First-principles data

r2SCAN+rVV10 run on OH-terminated amorphous SiO2 (4.1 OH nm⁻²), band of the C-H stretch of CH2 bonded to C and N (the 2nd highest in wavenumber of 3 such; one mode per cell) at the reacting site after the step O-H* + SiMe3(NC4H8) → O-SiMe2(NC4H8)* + CH4, simulation cell of 1.5 nm² (remark: such values missed their lab check in r2SCAN+rVV10; one small patch, and a learned potential made the glass; the product may have lower forms) finished: harmonic wavenumber = 3015 cm-1, anharmonic wavenumber (Morse estimate) = 2887 cm-1, harmonic wavenumber with D in place of H = 2199 cm-1